Compound; Symmetry; System; Method; Enthalpy with the P21/c phase taken as zero [meV atom⁻¹]
anatase TiO₂; I4₁/amd; at 10 GPa; PET-MAD-S 1.6 (machine-learned potential); 56.60